compound; symmetry; case; theory; remark; result
fluorinated (-111) facet of m-HfO2 carrying 18.3 F per nm²; -; one impact of a neutral 50 eV Kr atom, normal incidence, aimed 0.1 Å from the highest Hf atom, on a line passing 0.54 Å from an F 1.8 Å above the top and 0.10 Å from an Hf at the top, slab at 0 K, at the moment of greatest force on the projectile; RPBE on r2SCAN geometries; "not checked against measurements; one trajectory, not a mean"; potential energy (relative to the slab at rest and the projectile far away) 20.25 eV
arsenic vacancy with an added hydrogen atom near the interface of Al2O3 deposited on cation-terminated In0.5Ga0.5As(001); -; 7.9 Å into In0.5Ga0.5As from interface 1 (cation-terminated top (001) face of In0.5Ga0.5As, in contact with Al2O3); r²SCAN; "one site in one model; this method missed its lab check"; "Ga-H bond length (charge state 0) 1.566 Å; harmonic Ga-H stretch wavenumber (charge state 0) 1845 cm-1; anharmonic Ga-H stretch wavenumber (charge state 0) 1765 cm-1; harmonic Ga-D stretch wavenumber (charge state 0) 1314 cm-1; anharmonic Ga-D stretch wavenumber (charge state 0) 1274 cm-1"
4H-SiC; -; P(C)-Ti(Si) associate, 4H polytype, charge 0, Cs but nearly C3v symmetry, atom: the defect's P, with 3 Si and 1 Ti as neighbours; r²SCAN; -; "single-atom (Einstein) wavenumber (stiffest axis, with all other atoms held) 460 cm-1; single-atom (Einstein) wavenumber (middle axis, with all other atoms held) 455 cm-1; single-atom (Einstein) wavenumber (softest axis, with all other atoms held) 435 cm-1"
HCOOH* → COOH* + H* on Mo(321) already carrying 9.0 × 10¹⁴ CO/cm²; -; supercell area of 1.11 nm²; harmonic transition-state theory on optB88-vdW//rev-vdW-DF2; "the same calculation in rev-vdW-DF2 missed its lab check on clean surfaces' barriers; the layer has a lower arrangement that the search missed; the layer rearranges into a higher form than its reference, and a lower one may exist; the search may have missed a lower arrangement of the layer; any barrier to entering the layer is left out"; log10 of the reaction probability per collision from the gas (300 °C, if the layer doesn't block it) 0.0
monoclinic ZrO2; No. 14; Nb(Zr)-V(O) associate, charge 0, spin 1/2, on the O site with 4 Zr at a mean 2.21 Å, about C1 symmetry, nucleus: Zr with 6 O at 2.07 to 2.22 Å, 3.39 Å from the atom with the most spin; r2SCAN on HSE06 geometries; "hardly checked against measurements for such a metal; the isotropic part is numerically unsure by about 3 MHz; the isotropic part lacks core polarization; in a test radical the isotropic part was over 25% off the all-electron value"; isotropic ⁹¹Zr hyperfine coupling a 14.8 MHz
amorphous In-Ga-Zn-O (In:Ga:Zn = 1:3:6); -; H on metal at an O vacancy holding one H (charge +1); LAK on r2SCAN geometries; "such values missed their lab check, which had only other elements; a learned potential made the glass; some sites include a lasting rearrangement of the glass"; "size of the quadrupole coupling C_Q of ²H (mean over 24 sites) 0.062 MHz; size of the quadrupole coupling C_Q of ²H (lowest of 24 sites) 0.027 MHz; size of the quadrupole coupling C_Q of ²H (highest of 24 sites) 0.093 MHz; scatter (1σ) of the size of the quadrupole coupling C_Q of ²H (over 24 sites) 0.018 MHz; size of the quadrupole coupling C_Q of ²H (mean over the 10 sites where it's bonded to 1 Ga and 1 Zn) 0.067 MHz; size of the quadrupole coupling C_Q of ²H (mean over the 7 sites where it's bonded to 2 Zn) 0.062 MHz"
Si4O5N2 with an amorphous structure; -; reaction Si-O + H2 → Si-H + H-O of one molecule with one Si-O bond, at one 1.65 Å bond picked for a low transition state and for a low product, with the attacked Si bonded to 2 O and 2 N, and the leaving O to 2 Si at an angle of 91° to the bond, before the molecule comes; r2SCAN+rVV10; a learned potential made the glass; "Bader charge of the attacked Si 3.13 e; Bader charge of the leaving O -1.62 e"
Sc in place of one Si atom 0.4 Å below the Sc-terminated ScSi(010) surface; -; axes c < a < b; rev-vdW-DF2; run without spin, though it may be magnetic; "height of Sc above the clean surface's top atoms 0.32 Å; displacement of Sc from the lattice site 0.72 Å; distance from Sc to the nearest Si 2.81 Å; distance from Sc to the nearest Sc 2.86 Å; Bader charge of Sc 0.27 e; largest displacement of a host atom 0.21 Å"